According to r2SCAN+rVV10, PbBi2S4 (space group R-3m) has an electron band mass of 0.24 m_e.
At the HSE level, thortveitite-type Zn₂V₂O₇ (+1.8% shear strain between [010] and [100]) (remark: doubtful: the cells may differ in a second way, such as a distortion that only some of them made, so their differences needn't come from the stated change) shows an electron band mass of 1.46 m_e.
According to GGA-PBEsol, Rb2BaCd2S4 (space group C2/m) has an electron band mass of 0.28 m_e.
At the GGA-PBEsol level, CsCNS (space group Pbcm) shows an electron band mass of 1.02 m_e.
At the LDA (VWN) level, HfSi₃C₄ (space group P4̄3m) (Imm2 order with 50% unlike pairs) shows an electron band mass of 0.37 m_e.
At the LDA level, GeClBr (space group C2/m) (at 2 GPa) shows an electron band mass of 0.40 m_e.
According to rVV10, C₆H₄F₈N₂O₆ (space group P1̄) (-0.8% biaxial strain in the (100) plane) (remark: doubtful) has an electron band mass of 7.28 m_e.
According to HSE06+D3(BJ), C₈H₇AsO₂ (space group P2₁) has an electron band mass of 2.54 m_e.
At the HSE level, LaTaN₂O (space group Fmmm) (+1.5% biaxial strain in the (001) plane) (remark: doubtful) shows an electron band mass of 0.36 m_e.
At the r²SCAN level, the calcium hafnium oxide Ca₂HfO₄ (space group I4/mmm) shows an electron band mass of 0.52 m_e.
According to r2SCAN+rVV10, Be₂Mg₃Se₂Te₃ (space group R3m) (-2% biaxial strain in the (0001) plane) has an electron band mass of 0.24 m_e.
According to GGA-PBEsol, monoclinic HfO₂ (space group P2₁/c) (+1.5% shear strain between [010] and [001]) has an electron band mass of 1.26 m_e.
At the r²SCAN level, Na₂TlPTe₄ (space group I4̄2m) shows an electron band mass of 0.78 m_e.
According to LDA, TeI (space group P1̄) has an electron band mass of 0.27 m_e.
At the r2SCAN+D3(BJ) level, BiTe₂Cl₄ (space group P1̄) (remark: doubtful) shows an electron band mass of 2.58 m_e.
According to r²SCAN, the sodium aluminum sulfide NaAlS₂ (space group I4̄2d) has an electron band mass of 0.30 m_e.
At the r²SCAN level, C₂H₈MnN₂O₄Te₂ (space group P2₁/c) (at 8 GPa) shows an electron band mass of 0.62 m_e.
At the MS-PBEl level, α-V2O5 (space group Pmmn) (+1.5% shear strain between [001] and [010]) shows an electron band mass of 2.80 m_e.
According to HSE, Al₂Se₃S₂ (space group Cm) (+2% uniaxial strain along [010]) has an electron band mass of 0.62 m_e.
At the r2SCAN+rVV10 level, Ge₄SnS₃Te₂ (space group R3m) shows an electron band mass of 0.30 m_e.
According to GGA-PBEsol, Cd3Mg4SSe6 (space group Cm) has an electron band mass of 0.15 m_e.
At the HSE06+D3(BJ) level, α-Bi₂SeO₅ (+3.6% shear strain between [001] and [100]) (remark: doubtful) shows an electron band mass of 0.66 m_e.
According to HSE, the barium strontium lead telluride Ba₂SrPbTe₄ (space group P2/m) (remark: doubtful) has an electron band mass of 0.39 m_e.
According to MS0, the magnesium tin oxide Mg₆SnO₈ (space group Fm3̄m) (-0.75% biaxial strain in the (001) plane) has an electron band mass of 0.36 m_e.
At the r2SCAN+rVV10 level, Ge₂CdO₂I₂ (space group C2/m) shows an electron band mass of 0.44 m_e.
At the rev-vdW-DF2 level, As₄SO₇ (space group P1̄) (at 3 GPa) shows an electron band mass of 1.55 m_e.
At the TASK level, Y6WO12 (space group R-3) (+2% uniaxial strain along [0001]) (remark: doubtful) shows an electron band mass of 7.47 m_e.
At the LDA level, Mg₂Sn₂P₃As (space group C2) shows an electron band mass of 0.11 m_e.
According to rVV10, ScSb5Te9 (space group P3m1) (remark: doubtful: the gap is so narrow that the bands may be inverted) has an electron band mass of 0.29 m_e.
At the r²SCAN level, the lithium copper chloride Li₃CuCl₄ (space group R3m) shows an electron band mass of 0.47 m_e.
According to r²SCAN, ZrGeO4 (space group I41/amd) has an electron band mass of 0.63 m_e.
According to r2SCAN+D3(BJ), the magnesium titanium oxide MgTiO₃ (space group P4mm) (remark: doubtful) has an electron band mass of 1.02 m_e.